{"compound": "subsurface hydrogen occupying an interstitial position in Ir(111)", "system": "1.7 H/nm², most stable site at a depth of 2.15–4.3 Å", "method": "BEEF-vdW on rescaled rev-vdW-DF2 geometries", "remark": "the same calculation in rev-vdW-DF2 missed its lab check on pure metals", "absorption energy of H relative to ½ H2(g) (negative = exothermic) [eV]": 1.17, "ΔE relative to on-surface H [eV]": 1.49}
{"compound": "subsurface interstitial H under the Rh(100) surface", "system": "1.7 H atoms/nm², most stable site 2.15 to 4.3 Å deep", "method": "RPBE on rescaled rev-vdW-DF2 geometries", "remark": "the same calculation in rev-vdW-DF2 missed its lab check on pure metals", "absorption energy of H relative to ½ H2(g) (negative = exothermic) [eV]": 0.36, "ΔE relative to on-surface H [eV]": 0.73}
{"compound": "subsurface interstitial H under the Co/Si-terminated CoSi2(110) surface", "system": "1.2 H atoms/nm², most stable site up to 2.15 Å deep", "method": "RPBE on rescaled rev-vdW-DF2 geometries", "remark": "the same calculation in rev-vdW-DF2 missed its lab check on pure metals", "absorption energy of H relative to ½ H2(g) (negative = exothermic) [eV]": 0.89, "ΔE relative to on-surface H [eV]": 1.01}
{"compound": "subsurface nitrogen occupying an interstitial position in Mo(110)", "system": "1.8 N/nm², most stable site at a depth of 2.15–4.3 Å", "method": "r²SCAN+rVV10 on rescaled rev-vdW-DF2 geometries", "remark": "the same calculation in rev-vdW-DF2 missed its lab check on pure metals", "reaction energy ΔE for NH3(g) → absorbed N + 3/2 H2(g) (ΔE < 0 exothermic) [eV]": 1.28, "ΔE relative to on-surface N [eV]": 2.25}